hybrid DFT (HSE06) gives a Si dangling bond (backed by three C) with P in place of the Si near the interface of SiO2 on the polar faces of 4H-SiC (0.8 Å into the 4H-SiC from interface 1, the Si face, (0001), of 4H-SiC against SiO2) (remark: one site in one model; one charge is only metastable; this method missed its lab check) a (+2/+1) charge transition level above the VBM of 4H-SiC of -0.06 eV.